Task: estimate the PBEsol+DMFT result for RhHfLiGe (F-43m, no. 216).
Answer: largest persistent d-electron local moment in the paramagnet 0.018 μ_B and largest instantaneous d-electron local moment 1.200 μ_B

Task: estimate the PBEsol+DMFT result for ZnAuRhV (I-4m2, no. 119) (using the TaRhAuZn cell parameters).
Answer: largest persistent d-electron local moment in the paramagnet 2.010 μ_B and largest instantaneous d-electron local moment 2.631 μ_B

Q: What does PBEsol+DMFT give for CuRh5Os2 (I4/mmm, no. 139)?
A: The largest persistent d-electron local moment in the paramagnet is 0.100 μ_B, the largest instantaneous d-electron local moment is 1.296 μ_B and the mass enhancement m*/m is 1.091.

Task: estimate the PBEsol+DMFT result for RuScCa2O6 (C2/m, no. 12) (using the Sr2ScRuO6 cell parameters).
Answer: largest persistent d-electron local moment in the paramagnet 2.383 μ_B and largest instantaneous d-electron local moment 2.694 μ_B

Task: estimate the PBEsol+DMFT result for CoIn4 (Im-3m).
Answer: largest persistent d-electron local moment in the paramagnet 0.368 μ_B, largest instantaneous d-electron local moment 1.418 μ_B and mass enhancement m*/m 1.339

Q: What does PBEsol+DMFT give for C2CuN2Se2 (C2/m, no. 12)?
A: The largest persistent d-electron local moment in the paramagnet is 0.050 μ_B, the largest instantaneous d-electron local moment is 0.419 μ_B and the mass enhancement m*/m is 1.018.

Task: estimate the PBEsol+DMFT result for RbTiBr3 (P63/mmc).
Answer: largest persistent d-electron local moment in the paramagnet 1.495 μ_B, largest instantaneous d-electron local moment 1.886 μ_B and mass enhancement m*/m 4.082

Q: What does PBEsol+DMFT give for CoMn2S2O4 (Cm, no. 8) (uniaxially strained by +1.6% along [010], zero transverse strain)?
A: The largest persistent d-electron local moment in the paramagnet is 3.057 μ_B and the largest instantaneous d-electron local moment is 3.268 μ_B.

Task: estimate the PBEsol+DMFT result for Mn2AgSbTe4 (I-42m, no. 121) (remark: not the ground state).
Answer: largest persistent d-electron local moment in the paramagnet 4.799 μ_B and largest instantaneous d-electron local moment 4.821 μ_B

Q: What does PBEsol+DMFT give for TiSc2N3 (Cmcm, no. 63)?
A: The largest persistent d-electron local moment in the paramagnet is 0.094 μ_B, the largest instantaneous d-electron local moment is 1.378 μ_B and the mass enhancement m*/m is 1.126.

Q: What does PBEsol+DMFT give for Tl2RuCl2Br4 (C2/m) (-2.25% biaxial strain in the (010) plane)?
A: The largest persistent d-electron local moment in the paramagnet is 1.697 μ_B and the largest instantaneous d-electron local moment is 2.105 μ_B.

Task: estimate the PBEsol+DMFT result for AlCo3Ti2 (P4/mmm, no. 123) (biaxially strained by -2.25% in the (001) plane).
Answer: largest persistent d-electron local moment in the paramagnet 0.459 μ_B, largest instantaneous d-electron local moment 1.609 μ_B and mass enhancement m*/m 1.530

Q: What does PBEsol+DMFT give for β-GaNi?
A: The largest persistent d-electron local moment in the paramagnet is 0.039 μ_B, the largest instantaneous d-electron local moment is 0.956 μ_B and the mass enhancement m*/m is 1.199.

Q: What does PBEsol+DMFT give for Ti4V2C3N3 (P3m1, no. 156)?
A: The largest persistent d-electron local moment in the paramagnet is 0.285 μ_B, the largest instantaneous d-electron local moment is 1.752 μ_B and the mass enhancement m*/m is 1.267.

Q: What does PBEsol+DMFT give for Al2Co3 (R-3m, no. 166) (uniaxial [0001] strain of -0.8%)?
A: The largest persistent d-electron local moment in the paramagnet is 0.516 μ_B, the largest instantaneous d-electron local moment is 1.467 μ_B and the mass enhancement m*/m is 1.890.

Task: estimate the PBEsol+DMFT result for AuCoTaMg (P4mm, no. 99) (using the MgTaPtAu cell parameters).
Answer: largest persistent d-electron local moment in the paramagnet 0.314 μ_B, largest instantaneous d-electron local moment 1.446 μ_B and mass enhancement m*/m 1.239

Q: What does PBEsol+DMFT give for InPd6Gd2 (P-3m1, no. 164) (uniaxial [0001] strain of -1.5%)?
A: The largest persistent d-electron local moment in the paramagnet is 0.011 μ_B, the largest instantaneous d-electron local moment is 0.691 μ_B and the mass enhancement m*/m is 1.013.

Q: What does PBEsol+DMFT give for K2Ag2CuPdS4 (Cm)?
A: The largest persistent d-electron local moment in the paramagnet is 0.060 μ_B, the largest instantaneous d-electron local moment is 0.805 μ_B and the mass enhancement m*/m is 1.029.

Task: estimate the PBEsol+DMFT result for SrNiSi2 (Cmcm).
Answer: largest persistent d-electron local moment in the paramagnet 0.042 μ_B, largest instantaneous d-electron local moment 0.967 μ_B and mass enhancement m*/m 1.085

Task: estimate the PBEsol+DMFT result for VPtSe3Te (Pm).
Answer: largest persistent d-electron local moment in the paramagnet 1.226 μ_B and largest instantaneous d-electron local moment 2.030 μ_B

Q: What does PBEsol+DMFT give for Ni3Fe2Ge (P-3m1, no. 164) (remark: doubtful: the cells may differ in a second way, such as a distortion that only some of them made, so their differences needn't come from the stated change)?
A: The largest persistent d-electron local moment in the paramagnet is 2.410 μ_B and the largest instantaneous d-electron local moment is 2.688 μ_B.

Task: estimate the PBEsol+DMFT result for Pd2PtFe (P3m1, no. 156) (using the FeCoPd2 cell parameters).
Answer: largest persistent d-electron local moment in the paramagnet 2.550 μ_B and largest instantaneous d-electron local moment 2.794 μ_B

Task: estimate the PBEsol+DMFT result for Mn2BaF6 (P-31m, no. 162) (using the PbMn2F6 cell parameters).
Answer: largest persistent d-electron local moment in the paramagnet 4.918 μ_B and largest instantaneous d-electron local moment 4.926 μ_B

Task: estimate the PBEsol+DMFT result for VMgO3 (Cmcm, no. 63) (biaxially strained by -2% in the (010) plane).
Answer: largest persistent d-electron local moment in the paramagnet 1.013 μ_B and largest instantaneous d-electron local moment 1.586 μ_B